First-principles data

Crystal & Space group & Theory & Result \\
\hline
Ag$_{2}$HgGeTe$_{3}$S & #8 & PBEsol & highest zone-centre vibration of the computed cell 329.7 cm⁻¹; energy of mixing from Ag2HgGeS4 and Ag2HgGeTe4 in the I-42m structure 10.72 meV/atom \\
BaMg$_{2}$Se$_{2}$S & #44 & PBEsol & highest zone-centre vibration of the computed cell 304.7 cm⁻¹; energy of mixing from BaMg2S3 and BaMg2Se3 in the Immm structure 0.714 meV/atom \\